Simulation summary

## CaCoNiP2 (calcium cobalt nickel phosphide) (I-4m2, no. 119), +3.6% uniaxial strain along [001]
DFT-PBE results
N(E) within ~0.2 eV of EF: 0.686 states/eV per atom
spin polarization near the Fermi level: -34.19 %
maximum local spin moment: 0.679 μ_B